First-principles data

Task: estimate the HSE06 on r2SCAN geometries result for an In atom (bonded to 5 O; 3.90 Å from the defect) at an O vacancy (charge +2; the missing O was bonded to 3 In; nearest metals In at 2.2 Å, In at 2.4 Å, In at 2.7 Å, Zn at 2.9 Å and In at 3.4 Å) in amorphous InZnO_x (In/Zn = 5/1) (remark: such values missed their lab check, which had only other elements; a learned potential made the glass).
Answer: quadrupole coupling C_Q of ¹¹⁵In 222 MHz

Task: estimate the r2SCAN result for an In atom (bonded to 5 O; to 6 O without the defect; 2.54 Å from the defect) at an O vacancy with one H 2.4 Å away (charge -1; as H on metal; the missing O was bonded to 1 In, 1 Ga and 2 Zn; the metals nearest to the vacant site are In at 1.7 Å, In at 1.9 Å, Ga at 2.5 Å, In at 2.5 Å and In at 3.4 Å) in amorphous In-Ga-Zn oxide (In:Ga:Zn = 3:2:1) (remark: such values missed their lab check, which had only other elements; a learned potential made the glass; it may ionize in a larger cell; metals trap two of the electrons, and in HSE06 such forms are almost never as stable as charge +1).
Answer: quadrupole coupling C_Q of ¹¹⁵In 297 MHz and field-gradient asymmetry η 0.78

Task: estimate the LAK on r2SCAN geometries result for an In atom (bonded to 5 O; 3.27 Å from the defect) at interstitial H (charge +1; as a hydroxyl; nearest metals In at 2.7 Å, In at 2.7 Å, In at 2.9 Å, Zn at 3.1 Å and In at 3.1 Å) in amorphous In-Ga-Zn oxide (In:Ga:Zn = 10:1:1) (remark: such values missed their lab check, which had only other elements; a learned potential made the glass).
Answer: quadrupole coupling C_Q of ¹¹⁵In 204 MHz

Q: What does r2SCAN give for an In atom (bonded to 5 O; 2.91 Å from the defect) at an O vacancy holding one H (charge -1; as H on metal; the missing O was bonded to 3 In; nearest metals In at 1.7 Å, In at 1.8 Å, In at 2.2 Å, Zn at 3.1 Å and In at 3.2 Å) in amorphous InGaZnO4 (remark: such values missed their lab check, which had only other elements; a learned potential made the glass; it may ionize in a larger cell; metals trap two of the electrons, and in HSE06 such forms are almost never as stable as charge +1)?
A: The quadrupole coupling C_Q of ¹¹⁵In is -227 MHz and the field-gradient asymmetry η is 0.82.

Task: estimate the HSE06 on r2SCAN geometries result for an In atom (bonded to 5 O; 2.98 Å from the defect) at interstitial H (charge -1; as H on metal; nearest metals Zn at 1.6 Å, In at 2.1 Å, In at 2.6 Å, In at 3.0 Å and In at 3.4 Å) in amorphous In-Ga-Zn oxide (In:Ga:Zn = 2:1:2) (remark: such values missed their lab check, which had only other elements; a learned potential made the glass; usually not the lowest form at this charge).
Answer: quadrupole coupling C_Q of ¹¹⁵In 189 MHz

Q: What does LAK on r2SCAN geometries give for an In atom (bonded to 6 O; 3.58 Å from the defect) at an O vacancy (charge +2; the missing O was bonded to 3 In and 1 Ga; nearest metals Ga at 2.3 Å, In at 2.6 Å, In at 2.6 Å, In at 2.6 Å and Zn at 2.7 Å) in amorphous In-Ga-Zn oxide (In:Ga:Zn = 4:1:1) (remark: such values missed their lab check, which had only other elements; a learned potential made the glass)?
A: The quadrupole coupling C_Q of ¹¹⁵In is 219 MHz.

Q: What does r2SCAN give for an In atom (bonded to 5 O; 3.22 Å from the defect) at interstitial H (charge -1; as a hydroxyl; nearest metals In at 2.8 Å, In at 2.8 Å, In at 3.0 Å, In at 3.0 Å and In at 3.2 Å) in amorphous InGaO_x (In/Ga = 2/1) (remark: such values missed their lab check, which had only other elements; a learned potential made the glass; metals trap two of the electrons, and in HSE06 such forms are almost never as stable as charge +1; includes a lasting rearrangement of the glass)?
A: The quadrupole coupling C_Q of ¹¹⁵In is -283 MHz and the field-gradient asymmetry η is 0.89.

Task: estimate the HSE06 on r2SCAN geometries result for an In atom (bonded to 6 O; 2.97 Å from the defect) at interstitial H (charge +1; as a hydroxyl; nearest metals In at 2.4 Å, Zn at 2.5 Å, In at 2.6 Å, In at 2.7 Å and In at 3.0 Å) in amorphous In-Ga-Zn oxide (In:Ga:Zn = 5:1:6) (remark: such values missed their lab check, which had only other elements; a learned potential made the glass).
Answer: quadrupole coupling C_Q of ¹¹⁵In -149 MHz

Q: What does r2SCAN give for an In atom (bonded to 5 O; to 6 O without the defect; 2.52 Å from the defect) at an O vacancy (charge +2; the missing O was bonded to 1 In and 2 Ga; nearest metals Ga at 1.9 Å, Ga at 2.3 Å, In at 2.5 Å, In at 3.0 Å and Ga at 3.2 Å) in amorphous In-Ga-Zn oxide (In:Ga:Zn = 2:3:1) (remark: such values missed their lab check, which had only other elements; a learned potential made the glass)?
A: The quadrupole coupling C_Q of ¹¹⁵In is 199 MHz and the field-gradient asymmetry η is 0.66.

Q: What does HSE06 on r2SCAN geometries give for an In atom (bonded to 6 O; to 5 O without the defect; 2.49 Å from the defect) at an O vacancy (charge +2; the missing O was bonded to 1 In and 2 Ga; nearest metals Ga at 2.1 Å, Ga at 2.4 Å, In at 2.5 Å, Ga at 3.6 Å and Ga at 3.6 Å) in amorphous InGaO_x (In/Ga = 1/5) (remark: such values missed their lab check, which had only other elements; a learned potential made the glass; includes a lasting rearrangement of the glass)?
A: The quadrupole coupling C_Q of ¹¹⁵In is -291 MHz.

Task: estimate the r2SCAN result for an In atom (bonded to 6 O; 3.49 Å from the defect) at interstitial H (charge +1; as a hydroxyl; nearest metals Zn at 2.2 Å, Zn at 2.5 Å, In at 2.7 Å, In at 2.8 Å and Zn at 2.8 Å) in amorphous InZnO_x (In/Zn = 1/3) (remark: such values missed their lab check, which had only other elements; a learned potential made the glass; the sign means little, as η is near 1).
Answer: quadrupole coupling C_Q of ¹¹⁵In -200 MHz and field-gradient asymmetry η 0.99

Q: What does r2SCAN give for an In atom (bonded to 6 O; to 7 O without the defect; 3.67 Å from the defect) at interstitial H (charge -1; as H on metal; nearest metals Ga at 1.6 Å, Zn at 2.6 Å, Ga at 2.8 Å, Zn at 2.9 Å and In at 3.0 Å) in amorphous In-Ga-Zn oxide (In:Ga:Zn = 1:2:1) (remark: such values missed their lab check, which had only other elements; a learned potential made the glass; usually not the lowest form at this charge; includes a lasting rearrangement of the glass; the sign means little, as η is near 1)?
A: The quadrupole coupling C_Q of ¹¹⁵In is 209 MHz and the field-gradient asymmetry η is 0.90.

Task: estimate the LAK on r2SCAN geometries result for an In atom (bonded to 6 O; 3.04 Å from the defect) at interstitial H (charge -1; as a hydroxyl; nearest metals Zn at 2.5 Å, Zn at 2.7 Å, In at 2.8 Å, In at 2.8 Å and In at 3.0 Å) in amorphous In-Zn oxide (In:Zn = 1:1) (remark: such values missed their lab check, which had only other elements; a learned potential made the glass; it may ionize in a larger cell; metals trap two of the electrons, and in HSE06 such forms are almost never as stable as charge +1).
Answer: quadrupole coupling C_Q of ¹¹⁵In -188 MHz

Q: What does HSE06 on r2SCAN geometries give for an In atom (bonded to 5 O and 1 H; to 5 O without the defect; 1.89 Å from the defect) at interstitial H (charge -1; as H on metal; nearest metals Zn at 1.8 Å, In at 1.9 Å, In at 2.3 Å, Zn at 2.8 Å and Zn at 3.2 Å) in amorphous InZnO_x (In/Zn = 1/2) (remark: such values missed their lab check, which had only other elements; a learned potential made the glass; usually not the lowest form at this charge; includes a lasting rearrangement of the glass)?
A: The quadrupole coupling C_Q of ¹¹⁵In is 254 MHz.

Q: What does HSE06 on r2SCAN geometries give for an In atom (bonded to 5 O at 2.07 to 2.28 Å) in amorphous In2O3 (defect-free, quenched sample 6) (remark: such values missed their lab check, which had only other elements; a learned potential made the glass)?
A: The quadrupole coupling C_Q of ¹¹⁵In is -202 MHz.

Task: estimate the HSE06 on r2SCAN geometries result for an In atom (bonded to 5 O; to 6 O without the defect; 2.57 Å from the defect) at an O vacancy holding one H (charge +1; as H on metal; the missing O was bonded to 4 In; nearest metals In at 2.0 Å, In at 2.2 Å, In at 2.4 Å, In at 2.6 Å and In at 3.3 Å) in amorphous InGaO_x (In/Ga = 3/1) (remark: such values missed their lab check, which had only other elements; a learned potential made the glass).
Answer: quadrupole coupling C_Q of ¹¹⁵In -173 MHz

Q: What does HSE06 on r2SCAN geometries give for an In atom (bonded to 6 O; 3.47 Å from the defect) at an O vacancy holding two H (charge +2; as one H on metal and a hydroxyl; the missing O was bonded to 4 In; nearest metals In at 2.1 Å, In at 2.3 Å, In at 2.3 Å, In at 2.6 Å and Ga at 3.5 Å) in amorphous phase of In-Ga-Zn-O with 3:1:2 cation stoichiometry (remark: such values missed their lab check, which had only other elements; a learned potential made the glass)?
A: The quadrupole coupling C_Q of ¹¹⁵In is -393 MHz.

Task: estimate the r2SCAN result for an In atom (bonded to 4 O; to 5 O without the defect; 2.78 Å from the defect) at an O vacancy (charge +2; the missing O was bonded to 3 In and 1 Zn; nearest metals In at 2.3 Å, Zn at 2.4 Å, In at 2.7 Å, In at 2.8 Å and In at 3.0 Å) in amorphous In-Zn oxide (In:Zn = 2:1) (remark: such values missed their lab check, which had only other elements; a learned potential made the glass; includes a lasting rearrangement of the glass).
Answer: quadrupole coupling C_Q of ¹¹⁵In -264 MHz and field-gradient asymmetry η 0.50

Q: What does r2SCAN give for an In atom (bonded to 5 O at 2.02 to 2.26 Å) in amorphous In-Ga-Zn oxide (In:Ga:Zn = 5:1:3) (defect-free, quenched sample 5) (remark: such values missed their lab check, which had only other elements; a learned potential made the glass)?
A: The quadrupole coupling C_Q of ¹¹⁵In is -156 MHz and the field-gradient asymmetry η is 0.34.

Task: estimate the r2SCAN result for an In atom (bonded to 6 O at 2.05 to 2.40 Å) in amorphous phase of In-Ga-Zn-O with 1:4:1 cation stoichiometry (quenched sample no. 5, free of defects) (remark: such values missed their lab check, which had only other elements; a learned potential made the glass).
Answer: quadrupole coupling C_Q of ¹¹⁵In -285 MHz and field-gradient asymmetry η 0.35

Q: What does r2SCAN give for an In atom (bonded to 6 O; 3.81 Å from the defect) at an O vacancy holding two H (charge 0; as two H on metals; the missing O was bonded to 1 In, 2 Ga and 1 Zn; nearest metals Ga at 1.7 Å, Zn at 1.8 Å, In at 2.2 Å, Ga at 3.1 Å and In at 3.7 Å) in amorphous phase of In-Ga-Zn-O with 2:1:1 cation stoichiometry (remark: such values missed their lab check, which had only other elements; a learned potential made the glass)?
A: The quadrupole coupling C_Q of ¹¹⁵In is -150 MHz and the field-gradient asymmetry η is 0.81.

Q: What does HSE06 on r2SCAN geometries give for an In atom (bonded to 5 O at 2.08 to 2.33 Å) in amorphous InGaO_x (In/Ga = 1/1) (quenched sample no. 6, free of defects) (remark: such values missed their lab check, which had only other elements; a learned potential made the glass)?
A: The quadrupole coupling C_Q of ¹¹⁵In is -191 MHz.

Q: What does LAK on r2SCAN geometries give for an In atom (bonded to 6 O; 3.72 Å from the defect) at interstitial H (charge -1; as a hydroxyl; nearest metals Ga at 2.5 Å, Ga at 2.6 Å, In at 2.9 Å, In at 3.1 Å and Ga at 3.3 Å) in amorphous InGaO_x (In/Ga = 1/2) (remark: such values missed their lab check, which had only other elements; a learned potential made the glass; it may ionize in a larger cell; metals trap two of the electrons, and in HSE06 such forms are almost never as stable as charge +1)?
A: The quadrupole coupling C_Q of ¹¹⁵In is 136 MHz.

Task: estimate the HSE06 on r2SCAN geometries result for an In atom (bonded to 5 O; 3.04 Å from the defect) at an O vacancy holding two H (charge 0; as two H on metals; the missing O was bonded to 3 In and 1 Zn; nearest metals In at 2.1 Å, In at 2.1 Å, Zn at 2.3 Å, In at 2.5 Å and Zn at 2.9 Å) in amorphous phase of In-Ga-Zn-O with 3:1:1 cation stoichiometry (remark: such values missed their lab check, which had only other elements; a learned potential made the glass).
Answer: quadrupole coupling C_Q of ¹¹⁵In -167 MHz